| Compound | System | Functional | Remark | Infrared intensity (per cell, field normal to the surface) [km/mol] |
|---|---|---|---|---|
| (2×1)-reconstructed Si(100) surface with each dimer atom capped by a single H | band of the bend of SiH bonded to three Si (2 modes per cell) at the reacting site before the step Si-H* + Si(nPr)(OMe)3 → Si-Si(nPr)(OMe)2* + MeOH, cell covering 1.2 square nanometres | GGA-PBEsol | not checked against measurements | 0.2 |